Computed values

Q: What does HSE06@PBE give for a 2D form of monoclinic ordered W₀.₅Mo₀.₅O₃ in Pm (2 layers) (remark: doubtful)?
A: The electron affinity (EA) is 7.5 eV.

Q: What does PBEsol+D3 give for a 2D form of monoclinic Sn₂Ge₂S₃Se₅ in Pm (2 layers) (remark: doubtful)?
A: The electron affinity (EA) is 5.8 eV.

Task: estimate the DFT-PBEsol result for a (010)-oriented surface of monoclinic Cs₂TiF₄Cl₂ in C2/m (13.7 Å film).
Answer: electron affinity (EA) 3.8 eV

Task: estimate the DFT (LDA) result for a (100)-oriented surface of tetragonal BaCdAsF in P4/nmm (6.6 Å film).
Answer: electron affinity (EA) 3.2 eV

Task: estimate the SG4 result for a (112̄0)-oriented surface of trigonal RbKAg₂Te₂ in P3̄m1 (7.1 Å film).
Answer: electron affinity (EA) 2.8 eV

Q: What does DFT-r2SCAN give for a (100)-oriented surface of tetragonal Cd₂SnGeAs₄ in I4̄2m (8.8 Å film)?
A: The electron affinity (EA) is 4.9 eV.

Task: estimate the DFT-r2SCAN result for the (11-20) surface of Sr2Au2PAs in P-6m2 (8.8 Å film).
Answer: electron affinity (EA) 3.1 eV

Task: estimate the r²SCAN+D3(BJ)-ATM result for a (010)-oriented surface of orthorhombic Sc₃GaAlN₅ in Imm2 (6.6 Å film).
Answer: electron affinity (EA) 2.9 eV